Calculated properties

GdNiSn [#62] by r2SCAN => absorptive part of the interband relative permittivity at 0.5 eV 40, absorptive part of the interband relative permittivity at 0.75 eV 24, absorptive part of the interband relative permittivity at 1 eV 20, absorptive part of the interband relative permittivity at 1.25 eV 18, absorptive part of the interband relative permittivity at 1.5 eV 18, absorptive part of the interband relative permittivity at 2 eV 16
Ca3Rh2As3 [Cmcm] by r2SCAN => absorptive part of the interband relative permittivity at 3 eV 7.5, absorptive part of the interband relative permittivity at 5 eV 7.7
La6BiAs3P2 [#12] by r2SCAN+rVV10 => absorptive part of the interband relative permittivity at 3 eV 8.9, absorptive part of the interband relative permittivity at 5 eV 7.9
YAlSn [#63] by r2SCAN => absorptive part of the interband relative permittivity at 3 eV 18, absorptive part of the interband relative permittivity at 5 eV 8.2
yttrium monotelluride (YTe) [#187] by r2SCAN+rVV10 => absorptive part of the interband relative permittivity at 0.5 eV 0.00, absorptive part of the interband relative permittivity at 0.75 eV 0.04, absorptive part of the interband relative permittivity at 1 eV 1.3, absorptive part of the interband relative permittivity at 1.25 eV 4.0, absorptive part of the interband relative permittivity at 1.5 eV 7.4, absorptive part of the interband relative permittivity at 2 eV 7.5
Sr3Au4Zn4 [#71] by r2SCAN => absorptive part of the interband relative permittivity at 3 eV 5.0, absorptive part of the interband relative permittivity at 5 eV 4.5
ZrNiAl-type ErPdAl by r2SCAN => absorptive part of the interband relative permittivity at 0.5 eV 50, absorptive part of the interband relative permittivity at 0.75 eV 39, absorptive part of the interband relative permittivity at 1 eV 30, absorptive part of the interband relative permittivity at 1.25 eV 27, absorptive part of the interband relative permittivity at 1.5 eV 16, absorptive part of the interband relative permittivity at 2 eV 14
HfCrMn [#74] by r2SCAN => absorptive part of the interband relative permittivity at 3 eV 16, absorptive part of the interband relative permittivity at 5 eV 8.8
Hf3Ti [#194] by r2SCAN => absorptive part of the interband relative permittivity at 0.5 eV 19, absorptive part of the interband relative permittivity at 0.75 eV 35, absorptive part of the interband relative permittivity at 1 eV 44, absorptive part of the interband relative permittivity at 1.25 eV 31, absorptive part of the interband relative permittivity at 1.5 eV 29, absorptive part of the interband relative permittivity at 2 eV 26
Au5GaBi [#123] by r2SCAN => absorptive part of the interband relative permittivity at 3 eV 9.2, absorptive part of the interband relative permittivity at 5 eV 5.2
Zr4RuRh3 [#123] by r2SCAN => absorptive part of the interband relative permittivity at 0.5 eV 62, absorptive part of the interband relative permittivity at 0.75 eV 36, absorptive part of the interband relative permittivity at 1 eV 23, absorptive part of the interband relative permittivity at 1.25 eV 17, absorptive part of the interband relative permittivity at 1.5 eV 14, absorptive part of the interband relative permittivity at 2 eV 12
YRhPdSn [#216] by r2SCAN => absorptive part of the interband relative permittivity at 0.5 eV 39, absorptive part of the interband relative permittivity at 0.75 eV 20, absorptive part of the interband relative permittivity at 1 eV 20, absorptive part of the interband relative permittivity at 1.25 eV 12, absorptive part of the interband relative permittivity at 1.5 eV 18, absorptive part of the interband relative permittivity at 2 eV 11
La3Ru3Zn8 [#71] by r2SCAN => absorptive part of the interband relative permittivity at 0.5 eV 89, absorptive part of the interband relative permittivity at 0.75 eV 64, absorptive part of the interband relative permittivity at 1 eV 41, absorptive part of the interband relative permittivity at 1.25 eV 34, absorptive part of the interband relative permittivity at 1.5 eV 29, absorptive part of the interband relative permittivity at 2 eV 19
Bi3ScO7 [#20] by r2SCAN => absorptive part of the interband relative permittivity at 3 eV 1.7, absorptive part of the interband relative permittivity at 5 eV 4.9
Ba3Ag2In4 [#12] by r2SCAN => absorptive part of the interband relative permittivity at 0.5 eV 59, absorptive part of the interband relative permittivity at 0.75 eV 48, absorptive part of the interband relative permittivity at 1 eV 33, absorptive part of the interband relative permittivity at 1.25 eV 27, absorptive part of the interband relative permittivity at 1.5 eV 21, absorptive part of the interband relative permittivity at 2 eV 14
V2Rh3Zn [#123] by r2SCAN => absorptive part of the interband relative permittivity at 0.5 eV 67, absorptive part of the interband relative permittivity at 0.75 eV 52, absorptive part of the interband relative permittivity at 1 eV 50, absorptive part of the interband relative permittivity at 1.25 eV 43, absorptive part of the interband relative permittivity at 1.5 eV 43, absorptive part of the interband relative permittivity at 2 eV 31